DFT results

Compound; System; Functional; Remark; Result
gaseous FeCp(CO)⁻; triplet, anion of: carbonyl(cyclopentadienyl)iron; ωB97X-D3(BJ); -; ZPE correction 2.454 eV
gaseous NbH2⁻; quintet, anion of: niobium dihydride; ωB97X-D3(BJ); -; ZPE correction 0.203 eV
gaseous SnMe(SiH3)⁻; doublet, anion of: methyl(silyl)tin; ωB97X-D3(BJ); -; ZPE correction 1.588 eV
gaseous SbO⁺; singlet, cation of: antimony monoxide; ωB97X-D3(BJ); -; "ZPE correction 0.064 eV; ω_harm 1035 cm⁻¹"
gaseous SbH2(vinyl)⁻; doublet, anion of: dihydrido(vinyl)antimony; ωB97X-D3(BJ); the ion is at best metastable; "ZPE correction 1.383 eV; lowest vibrational frequency in the harmonic approximation 152 cm⁻¹; largest harmonic wavenumber 3178 cm⁻¹"
gaseous ZrF4(thf); name: tetrafluoro(tetrahydrofuran)zirconium; ωB97X-D3(BJ); -; ZPE correction 3.489 eV
gaseous BH3(thf); name: trihydrido(tetrahydrofuran)boron; ωB97X-D3(BJ); -; ZPE correction 4.109 eV
gaseous Sb(CF3)⁻; doublet, anion of: (trifluoromethyl)antimony; ωB97X-D3(BJ); -; "ZPE correction 0.335 eV; lowest vibrational frequency in the harmonic approximation 109 cm⁻¹; largest harmonic wavenumber 1108 cm⁻¹"
gaseous GeFI3; name: fluorotriiodogermane; ωB97X-D3(BJ); -; "ZPE correction 0.131 eV; lowest vibrational frequency in the harmonic approximation 64 cm⁻¹; largest harmonic wavenumber 715 cm⁻¹"
gaseous H2NO⁺; singlet, cation of: aminoxyl radical; ωB97X-D3(BJ); -; ZPE correction 0.782 eV
gaseous Si(NCO)4⁺; doublet, cation of: tetrakis(isocyanato)silane; ωB97X-D3(BJ); -; ZPE correction 1.526 eV
gaseous Ru(C2Me2)(CO)4⁺; doublet, cation of: (2-butyne)tetracarbonylruthenium; ωB97X-D3(BJ); -; ZPE correction 3.312 eV
gaseous MoO2S⁻; doublet, anion of: dioxosulfidomolybdenum; ωB97X-D3(BJ); -; ZPE correction 0.186 eV
gaseous iPr; name: isopropyl radical; ωB97X-D3(BJ); -; ZPE correction 2.409 eV
gaseous HNSi; name: iminosilylene; ωB97X-D3(BJ); -; ZPE correction 0.384 eV
gaseous Zn(OEt)2⁺; doublet, cation of: diethoxozinc; ωB97X-D3(BJ); -; ZPE correction 3.731 eV
gaseous LiI⁺; doublet, cation of: lithium iodide; ωB97X-D3(BJ); -; "ZPE correction 0.021 eV; ω_harm 345 cm⁻¹"
gaseous FeCpH⁺; quartet, rearranged, cation of: (cyclopentadienyl)hydridoiron; ωB97X-D3(BJ); -; ZPE correction 2.570 eV
gaseous GeCl3(Me-amd)⁺; doublet, cation of: trichloro(N,N'-dimethylacetamidinato)germane; ωB97X-D3(BJ); -; ZPE correction 3.695 eV
gaseous WF5(OH)⁻; doublet, anion of: pentafluoro(hydroxo)tungsten; ωB97X-D3(BJ); -; "ZPE correction 0.656 eV; lowest vibrational frequency in the harmonic approximation 118 cm⁻¹; largest harmonic wavenumber 3837 cm⁻¹"
gaseous Mo(MeCp)2⁺; quartet, cation of: bis(methylcyclopentadienyl)molybdenum; ωB97X-D3(BJ); -; ZPE correction 6.164 eV
gaseous SnMe2I; name: iododimethyltin; ωB97X-D3(BJ); -; ZPE correction 1.977 eV
gaseous RuMeCl3⁻; doublet, anion of: trichloro(methyl)ruthenium; ωB97X-D3(BJ); a ground state's spin is unsure; "ZPE correction 1.070 eV; lowest vibrational frequency in the harmonic approximation 79 cm⁻¹; largest harmonic wavenumber 3139 cm⁻¹"
gaseous GaF3(CO); name: carbonyltrifluorogallium; ωB97X-D3(BJ); -; "ZPE correction 0.366 eV; lowest vibrational frequency in the harmonic approximation 56 cm⁻¹; largest harmonic wavenumber 2334 cm⁻¹"
gaseous OsBr3⁺; triplet, cation of: osmium tribromide; ωB97X-D3(BJ); -; ZPE correction 0.077 eV
gaseous CuF(NH2)⁻; singlet, anion of: amidofluorocopper; ωB97X-D3(BJ); -; "ZPE correction 0.692 eV; lowest vibrational frequency in the harmonic approximation 164 cm⁻¹; largest harmonic wavenumber 3544 cm⁻¹"
gaseous HfFCl3; name: trichlorofluorohafnium; ωB97X-D3(BJ); -; "ZPE correction 0.153 eV; lowest vibrational frequency in the harmonic approximation 100 cm⁻¹; largest harmonic wavenumber 667 cm⁻¹"
gaseous Rh(NH3); name: amminerhodium; ωB97X-D3(BJ); -; "ZPE correction 1.033 eV; lowest vibrational frequency in the harmonic approximation 368 cm⁻¹; largest harmonic wavenumber 3609 cm⁻¹"
gaseous SnH2(OMe2); name: (dimethyl ether)dihydridotin; ωB97X-D3(BJ); -; ZPE correction 2.569 eV
gaseous MoCl5(NCO)⁻; doublet, anion of: pentachloro(isocyanato)molybdenum; ωB97X-D3(BJ); -; ZPE correction 0.538 eV
gaseous ScCl2(SMe)⁺; doublet, cation of: dichloro(methanethiolato)scandium; ωB97X-D3(BJ); -; "ZPE correction 1.113 eV; lowest vibrational frequency in the harmonic approximation 35 cm⁻¹; largest harmonic wavenumber 3200 cm⁻¹"
gaseous Mg(NCO)2⁺; doublet, cation of: bis(isocyanato)magnesium; ωB97X-D3(BJ); -; "ZPE correction 0.686 eV; lowest vibrational frequency in the harmonic approximation 25 cm⁻¹; largest harmonic wavenumber 2363 cm⁻¹"